Simulation summary

HSE06 on r2SCAN geometries gives an O atom (bonded to 1 In and 3 Zn; 3.88 Å from the defect) at an O vacancy (charge +2; the missing O was bonded to 1 In, 1 Ga and 1 Zn; nearest metals Ga at 2.1 Å, Zn at 2.1 Å, In at 2.5 Å, Ga at 3.0 Å and Zn at 3.4 Å) in amorphous InGaZnO₄ (remark: such values missed their lab check; a learned potential made the glass; the sign means little, as η is near 1) a NQCC C_Q for ¹⁷O of -2.51 MHz.